Computed values

rev-vdW-DF2 run on tetragonal CNNbTi (space group P4/mmm) (remark: without LO-TO splitting) finished: highest-frequency Γ mode without LO–TO splitting = 596 cm^-1